First-principles data

a full-Heusler Ni2MnSb(110) slab (8.4 Å film) was studied in DFT-LDA (remark: doubtful: it includes the strain energy of another functional's geometry), where its surface formation energy equals 1.3 J/m^2.

Within RPBE, orthorhombic HfZrTi3N5 (hafnium zirconium titanium nitride) (Imm2) is found to have a cell volume per atom of 11 Å^3/atom.

Within GGA-PBEsol, a bcc elemental iron(111) slab (8.9 Å film) is found to have a magnetization M of 2.3 μB/atom.

Within r2SCAN meta-GGA, a trigonal Fe-Pt-Ni compound FePtNi(11-20) slab (P3m1) (5.3 Å film) (remark: doubtful: it includes the strain energy of another functional's geometry) is found to have a surface formation energy of 2.1 J/m^2.